DFT results

* defective BaTiO3 in the perovskite structure with 1 O vacancy and 2 Ti-site Y per 8 f.u., lowest-energy configuration found, zero stress, space group P1, pseudocubic axes with a ≤ b ≤ c: PBEsol on r2SCAN+rVV10 geometries (remark: this method missed its lab check) high-frequency dielectric constant along a 5.10, relative permittivity at optical frequencies for E ∥ b 5.10, high-frequency dielectric constant along c 4.98
* CCHCHCCHC adsorbed on Rh(111) already carrying 6.0 O adatoms per square nanometre, cell cross-section 1.01 nm^2: rev-vdW-DF2 smallest bond length between C of the adsorbate and Rh of the surface 1.94 angstrom, length of the longest C-C bond within the adsorbed species 1.43 angstrom, maximum C–H bond distance in the adsorbate 1.10 angstrom
* amorphous MoO3 surface bearing 4.1 OH groups per square nanometer, a model of the native oxide on Mo metal, reaction O-H* + MoOF4 → O-MoF4(OH)*, simulation cell cross-section 1.46 nm²: optB88-vdW//r2SCAN+rVV10 (remark: not checked against measurements; one patch of a glass that a learned potential made) reaction energy from the separated reactants to the adsorbed products -0.24 eV
* monoclinic hafnia, As incorporated on the O sublattice (As_{O}), O site, CN = 4 (Hf), d_avg = 2.20 Å, M = 0 μB (q = +5), 1 μB (q = +4), metastable at q = +5: HISS + one-dimensional multiphonon theory with HSE06 coupling (remark: it has rearranged away from the named sites; one charge is never the lowest (negative U); an unsure charge correction; from an extrapolated curve; other routes probably dominate; such values missed their lab check badly, and real capture can be far faster) direct NMP electron capture cross section, 300 K, charge state +5 3.5e-17 cm²
* oxygen vacancy in amorphous In–Ga–Zn–O (In:Ga:Zn = 1:3:6), number of atoms: 154, sample index: 5: DFT-HSE06 (remark: a learned potential made the glass; not checked against measurements; the RPA puts such levels lower in energy) trap depth below E_C of the (+2/0) level, with the energetically preferred site taken for each charge 0.03 eV
* normal In-O bond near the interface of a-Al2O3 on a-In3GaZn2O8, 1.7 Å into the amorphous In3GaZn2O8 from interface 1, total charge 0, reaction: In-O + H2 → In-H + H-O: HISS (remark: one path at one site in one model; not checked against measurements) ΔE‡ (forward) 0.53 eV, reverse activation energy 0.12 eV, E_FS − E_IS 0.40 eV
* the aqueous half-reaction [Sb(OH)6]⁻ + 2 H⁺ + 2 e⁻ ⇌ [Sb(OH)4]⁻ + 2 H2O: ωB97M-V/C-PCM//B3LYP-D4 with no outer waters (remark: the same calculation in ωB97M-V/SMD missed its lab check) standard reduction potential vs. SHE 0.31 V
* amorphous In-Ga-Zn-O (In:Ga:Zn = 2:1:2), O atom (bonded to 1 In, 2 Ga and 1 Zn; to 1 In and 2 Ga without the defect; 2.48 Å from the defect) at interstitial H (charge -1; as H on metal; nearest metals Ga at 1.6 Å, Ga at 2.1 Å, Zn at 2.9 Å, Ga at 3.2 Å and Ga at 3.2 Å): LAK on r2SCAN geometries (remark: such values missed their lab check; a learned potential made the glass; usually not the lowest form at this charge) ¹⁷O C_Q 4.61 MHz
* α-cristobalite SiO2(101) with 4.9 single silanols per nm², reaction O-Hf(NEtMe)3* + HCOOH → O-Hf(NEtMe)2(O2CH)* + HNEtMe (co-reactant's ligand exchange; following O-H* + Hf(NEtMe)4 → O-Hf(NEtMe)3* + HNEtMe; the grafted Hf is bonded to one O and one OH of the surface), 1.63 nm² cell: r2SCAN+rVV10 (remark: not checked against measurements; includes a rearrangement after desorption; other bonds change too) product desorption energy -0.19 eV
* TiN(100) (clean surface), reaction [C6H6N]* + TiCl4 → Cl* + [C6H6N]TiCl3 at a full inhibitor layer of aniline (bound by aniline → C6H6N* + ½ H2; 4.5 per nm²), simulation cell cross-section 1.78 nm²: rev-vdW-DF2//r2SCAN+rVV10 (remark: not checked against measurements; from a constrained structure, not a true saddle; its electronic state is in doubt; the true top may be higher) activation barrier from the adsorbed state 2.71 eV
* melt-quenched amorphous InGaZnO4 (quench rate 270 K/ps), Ga atom (bonded to 5 O at 1.87 to 2.03 Å), sample 1, generated by quenching, no defect introduced: DFT-r2SCAN (remark: such values missed their lab check; a learned potential made the glass) ⁷¹Ga QCC (C_Q) 12.6 MHz, asymmetry η_Q of the quadrupole coupling tensor 0.40
* clean Si0.25Ge0.75(001)-2×1, strained to the lattice of Si (−3.0%), reaction SiH3CH3(g) → SiH2CH3* + H* (dissociative adsorption) at the two atoms of one dimer (bare Si and bare Si), 2.36 nm² cell: rev-vdW-DF2//r2SCAN+rVV10 (remark: not checked against measurements; one random arrangement of the alloy) E_ads of the unreacted molecule (negative = bound) -0.42 eV, E(product) − E(separated reactants) -1.95 eV
* BHBr2* → BBr2* + H* on Mo(111): harmonic transition-state theory on optB88-vdW//rev-vdW-DF2 (remark: the same calculation in rev-vdW-DF2 missed its lab check on barriers; only an estimate, as no saddle converged; a reactant or product has no intact minimum; further bonds break past the saddle) log10 of the forward rate constant in s⁻¹ at 200 °C 5.9, log10 of the forward rate constant in s⁻¹ at 300 °C 7.2, log10 of the forward rate constant in s⁻¹ at 400 °C 8.1, base-10 logarithm of the reactive sticking coefficient at 300 °C 0.0
* interfacial Ge in the Cu(111)/Si3N4(0001) coincidence interface (beta polymorph of Si3N4), 1 solute per 0.50 nm², 9:1 surface unit cell match, twist angle 0°, Si3N4 strain -0.3% and -0.3%: RPBE (remark: the same calculation in r2SCAN missed its lab check; an idealized interface, with no sites tried inside the Si3N4; the conductor would break within itself first; the fracture surfaces are metastable; includes a transfer of charge that parted faces wouldn't have) solute-induced change in the work of separation per solute atom in the Rice-Wang model, solute on the Si3N4 side after fracture (negative = embrittling) 0.08 eV
* lone gold atom on a free-standing one-layer 1H-MoS2 membrane with one vacant S column (two S atoms missing): HSE06+rVV10 on r2SCAN+rVV10 geometries (remark: not checked against measurements) permeation barrier across the sheet, referenced to the landing site 3.09 eV
* tetragonal (P42/nmc) ZrO2 with Er on 6.25% of the cation sites and compensating vacancies on 1.56% of the O sites, clamped to the polar phase's (001) plane at -2% biaxial strain, in its own lowest orientation, one quasi-random Zr30Er2O63 cell: r2SCAN+rVV10 (remark: this method missed its lab check) mean static dielectric constant at fixed strain 34.5, clamped out-of-plane static dielectric constant with the c axis lying in the film plane 43.5, minimum principal static dielectric constant (clamped, constant strain) 20.7, ε_2^S (static, ε_1^S ≤ ε_2^S ≤ ε_3^S, principal values) 38.5, largest principal static ε_r at constant strain 44.4
* NH3 adsorbed on bare WC(0001), ending in W, coverage 1.14 per nm², intact: r2SCAN+rVV10 E_def(surface) 0.08 eV, molecular deformation energy on adsorption 0.01 eV, interaction energy (E_int) of the distorted fragments, adsorbate and surface -1.42 eV, nonlocal vdW term of the adsorption energy -0.18 eV, ΔZPE_ads 0.12 eV, largest harmonic wavenumber of the adsorbed species 3534 1/cm
* single Sc atom on freestanding monolayer 1H-WS2 with a V_W defect, adsorption geometry, 80-atom sheet under periodic boundary conditions: r2SCAN+rVV10 E_HOMO − E_vac (atom side) -5.77 eV, lowest unoccupied level relative to vacuum on the atom side -5.49 eV
* wurtzite ZnO (P63mc), As on Zn's site, charge +3, no free-carrier scattering, 1e20 defects/cm³, averaged over directions: PBEsol (partly with r2SCAN force constants) + T-matrix and Boltzmann transport (remark: the same calculation in r2SCAN missed its lab check on dopants that give free carriers; the defect's scattering is probably a little low) LTC at room temperature with the defect modelled solely by changes in interatomic force constants 25.8 W/m-K
* amorphous In-Ga-Zn oxide (In:Ga:Zn = 1:3:2), In atom (neighbours O at 2.05, 2.14, 2.18, 2.18, 2.25 and 2.51 Å; nearest metal Ga at 2.93 Å; 5.22 Å from the defect) at an O vacancy holding one H (charge 0; as H on metal; the missing O was bonded to 3 Ga; nearest metals Ga at 1.9 Å, Ga at 1.9 Å, Ga at 2.0 Å, Ga at 3.3 Å and Ga at 3.3 Å): DFT-r2SCAN (remark: not checked against measurements; a learned potential made the glass; it may ionize in a larger cell; this method's Ga and In couplings were 30 to 70% too small in two measured radicals; the isotropic part lacks core polarization; this form is never the stable one in HSE06) ¹¹⁵In isotropic hyperfine coupling constant 328 MHz, smallest-magnitude principal value of the ¹¹⁵In hyperfine tensor 324 MHz, principal ¹¹⁵In hyperfine coupling constant of intermediate magnitude 324 MHz, ¹¹⁵In hyperfine coupling tensor principal component (largest in magnitude) 335 MHz
* the gas-phase ion-pair formation e⁻ + AlMe2(NHMe) → AlMe(NHMe)⁺ + CH3⁻ + e⁻: B2GP-PLYP-D3(BJ)//ωB97X-D3(BJ) (remark: not checked against measurements) thermochemical onset at 0 K 9.80 eV
* c-Si (Fd-3m) at a substitutional Ge doping level of 9.2×10²⁰ cm⁻³ (atomic fraction 1.85%), non-SOC calculation, ordered array of neutral impurities, host at its undoped r2SCAN lattice constants: DFT-r2SCAN (remark: not checked against measurements) ratio of free-carrier concentration in the host bands to dopant concentration 0.00
* gas-phase dissociative electron attachment e⁻ + GeMe(SiH3) → Ge(SiH3) + CH3⁻: PBE0-D3(BJ)//ωB97X-D3(BJ) (remark: not checked against measurements) thermochemical onset at 0 K 2.68 eV
* pair of neutral He and Pt atoms in vacuum, lowest state found, referenced to the free atoms: scalar-relativistic r2SCAN (remark: not checked against measurements; lacks spin-orbit coupling, which matters here) pair potential V(r) at r = 1.2 Å 4.896 eV, pair potential V(r) at r = 1.3 Å 2.702 eV, pair potential V(r) at r = 1.4 Å 1.525 eV, pair potential V(r) at r = 1.5 Å 0.936 eV, pair potential V(r) at r = 1.6 Å 0.675 eV, pair potential V(r) at r = 1.8 Å 0.535 eV
* substitutional Ru at the Ni site 4.0 Å below the Ni/Si-terminated NiSi(111) surface, c > a > b cell setting: RPBE on rescaled rev-vdW-DF2 geometries (remark: the same calculation in rev-vdW-DF2 missed its lab check on pure metals) E_f(Ru_Ni) vs. solid Ru and FM bulk Ni 0.00 eV
* silicon, Tl on a lattice site (Tl_{Si}), defects of charge -1 at 1 × 10²⁰ cm⁻³, no scattering by free electrons or holes: r2SCAN + T-matrix and Boltzmann transport (remark: this method missed its lab check on dopants that give free carriers) lattice thermal conductivity reduction at room temperature 65 %, 1/κ_defective − 1/κ_pristine at room temperature 11 m K/kW
* SiH4(ads) → SiH3(ads) + H(ads) on TiSi2(111) (C54 phase, Si termination, Ti precoverage 17.6 nm⁻²), cell cross-section 1.36 nm^2: RPBE//rev-vdW-DF2 (remark: an adsorbed state may be short-lived; it may split as it lands; the program warned about an electronic state; the saddle is mainly another motion than the bond's breaking) barrier height from the adsorbed reactant to the transition state 0.06 eV
* reaction N(CH3)2* + NH3* → HN(CH3)2* + NH2* on Mo/N-terminated β-Mo2N(001): RPBE//rev-vdW-DF2 (remark: the program warned about an electronic state) activation energy relative to the separately adsorbed reactants 0.07 eV
* gallium(III) nitride, F incorporated on the N sublattice (F_{N}), charge state 0: DFT-r2SCAN Ga QTAIM charge (single atom, 2.8 Å from the defect centre, higher-valued of 2 site types there) 1.63 e, Bader charge of one N atom 2.9 Å from the defect center -1.61 e, Bader charge of one N atom 3.0 Å from the defect center -1.61 e, Bader charge of one Ga atom 3.1 Å from the defect center 1.62 e, Bader charge of one Ga atom 3.2 Å from the defect center 1.61 e, Bader charge of one Ga atom 3.3 Å from the defect center 1.62 e
* ZnEt2 adsorbed on bare Ge(100), with buckled dimers (p(2×2)), coverage 0.78 × 10¹⁴ cm⁻², molecular state: HSE06-D3//r2SCAN+rVV10 (remark: the same calculation in r2SCAN+rVV10 missed its lab check; at best metastable, as a reacted form is lower in r2SCAN+rVV10) electronic adsorption energy ΔE_ads, exothermic negative -1.12 eV
* gaseous CoCp(CO): ωB97M-V//ωB97X-D3(BJ) lowest-energy spin multiplicity 3
* reaction C2H4* → 2 CH2* on Si-terminated tetragonal MoSi2(112): harmonic transition-state theory on r2SCAN+rVV10//rev-vdW-DF2 (remark: the same calculation in rev-vdW-DF2 missed its lab check on barriers) log10 of the forward rate constant in s⁻¹ at 200 °C -3.9, log10 of the forward rate constant in s⁻¹ at 300 °C -0.8, log10 of the forward rate constant in s⁻¹ at 400 °C 1.3, log10 of the reverse rate constant in s⁻¹ at 300 °C, per site at unit coverages -0.6, base-10 logarithm of the reactive sticking coefficient at 300 °C -5.1